Computed values

[r²SCAN+rVV10] adsorbate-free amorphous HfO2, HfCl4 adsorbed on a full inhibitor layer of aniline (bound by aniline → C6H6N* + H*; 1.7 per nm²), 1.19 nm² cell (remark: one patch of a glass that a learned potential made): nearest-neighbour distance from the molecule's Cl to surface Hf = 2.71 Å, smallest separation between an Hf atom of the molecule and an N atom of an inhibitor = 2.28 Å, nearest-neighbour distance from the molecule's Hf to surface O = 2.12 Å, Hf height of the precursor above the pristine layer's top heavy atom = -2.3 Å, q_Bader of the adsorbed molecule = -0.15 e